{"compound": "cubic perovskite potassium manganese chloride", "method": "r²SCAN+U+rVV10 fit to orders, Monte Carlo", "T_N (fit to magnetic configurations) [K]": 121, "observed": "KMnCl3 (α, Pnma): Néel temperature 102 K"}
{"compound": "monoclinic octaiodotrisilane", "space_group": "C2, #5", "method": "rev-vdW-DF2", "calculated band-gap energy [eV]": 1.15}
{"compound": "orthorhombic Hf1 Na1 O4 Sc1", "space_group": "Cmc2_1, #36", "method": "r²SCAN", "volume per atom [Å³ per atom]": 12.1}
{"compound": "orthorhombic Al1 Cl1 S1", "space_group": "Pmn2_1, #31", "method": "HSE", "calculated band-gap energy [eV]": 4.90}
{"compound": "ScTeI", "space_group": "Pmmn", "method": "r²SCAN+D3", "ΔE_f [eV per atom]": -1.44}
{"compound": "rhombohedral In1 O7 V1 W1", "space_group": "R3, #146", "method": "r²SCAN", "mass density [g/cm3]": 4.00, "ΔE vs. competing phases [meV atom⁻¹]": 43, "cohesive energy per atom [eV per atom]": 5.74}
{"compound": "Li2BeF4", "space_group": "Fd-3m", "method": "HSE", "calculated minimum direct band gap [eV]": 11.42, "mass density [g/cm3]": 2.81, "ΔE vs. competing phases [meV atom⁻¹]": 47}
{"compound": "CsSmCdTe3", "space_group": "Cmcm", "method": "HSE", "remark": "4f levels left out", "calculated band-gap energy [eV]": 2.23}
{"compound": "triclinic Br4 Na1 Nb1 O1", "space_group": "P1, #1", "method": "rev-vdW-DF2", "volume per atom [Å³ per atom]": 26.8}
{"compound": "LaIr2Si", "space_group": "I41/amd", "method": "GGA-PBE", "shear modulus of elasticity [GPa]": 65.3, "elastic modulus (E) [GPa]": 172}
{"compound": "NdZn2Al2", "space_group": "I4/mmm", "method": "r²SCAN", "volume per atom [Å³ per atom]": 19.0}
{"compound": "orthorhombic Cr1 F7 Hf1 Rb1", "space_group": "Amm2, #38", "method": "r²SCAN+U", "ΔE_f [eV per atom]": -3.48}